Simulation summary

Compound  Symmetry  System  Functional  Surface energy γ [J/m^2]
As2TeSe2(100)  C2/m, #12  -  r2SCAN+rVV10  0.21
Fe8Ga(100)  I4/mmm, #139  -  r2SCAN  2.23
ScHf5Si4(031)  Amm2, #38  -  r2SCAN  2.20
Mg2AlSbN4(110)  Pmn2_1, #31  -  r2SCAN  1.59
Nb6Ni16Si7  Fm-3m  (110) surface, no spin  r2SCAN  2.50
Rb6MgCl8(410)  Fm-3m, #225  -  r2SCAN  0.16
NbIBr2Cl(011)  Immm, #71  -  r2SCAN+rVV10  0.11
Ca2ScSbO6(001)  P2_1/c, #14  -  r2SCAN  1.39
NiCoS4  P21/c  (001) surface  r2SCAN  0.51
La2GeTe4(100)  C2/m, #12  -  r2SCAN+rVV10  0.21
perovskite calcium metastannate(001)  -  -  r2SCAN  1.44
B2 cobalt monoaluminide(111)  Pm-3m, #221  -  r2SCAN  2.61
Tm4NiHg(100)  F-43m, #216  non-spin-polarized  r2SCAN  1.29
Hf2ZrAlN(011)  Cmcm, #63  -  r2SCAN  2.08
BaZn2O3(100)  Cmc2_1, #36  -  r2SCAN+rVV10  1.00
pyrochlore gadolinium ruthenate(211)  -  -  r2SCAN  1.66